Simulation summary

r2SCAN+rVV10 run on trigonal HfTe₂(0001) on cubic ZnS(110) (remark: this method failed a lab check: work of separation) finished: work of separation = 0.216 J/m²
r2SCAN+rVV10 with HSE06 band edges run on P-3m1 SrMg2As2(0001) on Fd-3m Ge(111) finished: valence band offset Ev(SrMg₂As₂) − Ev(Ge) = -0.939 eV, conduction band offset Ec(SrMg₂As₂) − Ec(Ge) = 0.249 eV
r2SCAN+rVV10 run on γ′-Cu₃Al(001) on cubic YP(100) finished: work of separation = 1.98 J/m², shortest interfacial contact distance = 2.25 Å, work function difference (Cu₃Al minus YP) = 0.883 eV
r2SCAN+rVV10 with HSE06 band edges run on P41212 MgAs4(100) on Cmc21 Bi2SiO5(110) finished: valence band offset Ev(MgAs₄) − Ev(Bi₂SiO₅) = 2.05 eV, conduction band offset Ec(MgAs₄) − Ec(Bi₂SiO₅) = -0.283 eV
r2SCAN+rVV10 run on Pm-3m NbIr3(111) on R3m MoS2(0001) finished: shortest interfacial contact distance = 2.34 Å, interface dipole potential step ΔV = 0.537 eV
r2SCAN+rVV10 with HSE06 band edges run on rhombohedral Bi₂Se₃(0001)/trigonal BaMg₂As₂(0001) finished: valence band offset Ev(Bi₂Se₃) − Ev(BaMg₂As₂) = -1.08 eV, conduction band offset Ec(Bi₂Se₃) − Ec(BaMg₂As₂) = -2.44 eV
r2SCAN+rVV10 run on I41/amd MoB(001) on I41/amd WB(001), fit 3 finished: work of separation = 4.46 J/m², shortest interfacial contact distance = 1.71 Å, work function difference (MoB minus WB) = 0.0259 eV
r2SCAN+rVV10 with HSE06 band edges run on monoclinic CuAl(001)/rhombohedral NaYS₂(101̄4) stack (remark: this method failed a lab check: a barrier's change between two metals on one substrate) finished: barrier height ΦBn = 0.643 eV, barrier height ΦBp = 2.54 eV
r2SCAN+rVV10 run on Fm-3m Pd(100) on I4mm Pb2ZrTiO6(110) [perovskite (100)] (remark: this method failed a lab check: work of separation) finished: work of separation = 1.47 J/m²
r2SCAN+rVV10 with HSE06 band edges run on bcc Cr(110)/hexagonal LaBr₃(101̄0) stack (remark: this method failed a lab check: a barrier's change between two metals on one substrate) finished: barrier height ΦBn = 0.906 eV, barrier height ΦBp = 3.50 eV
r2SCAN with HSE06 band edges run on Ag/Si(111) finished: barrier height ΦBn = 0.670 eV, barrier height ΦBp = 0.449 eV; vs observed: Ag on Si: Schottky barrier for electrons 0.78 eV (298 K, n-type, zero bias), Schottky barrier for holes 0.54 eV (single crystal, (111) face, p-type, substrate heated during metal deposition, I-V)
r²SCAN run on HfRh on amorphous Al2O3 (remark: a learned potential made the glass) finished: separated-electrode WF = 3.63 eV, work of separation with slabs frozen at the interface geometry = 2.98 J/m²